Simulation summary

Formula  Symmetry  Theory  Enthalpy of mixing ΔH_mix from the R-3m end members InGeTe and InPbTe [meV atom⁻¹]
monoclinic In2PbGeTe2  No. 8  optPBE-vdW  -0.350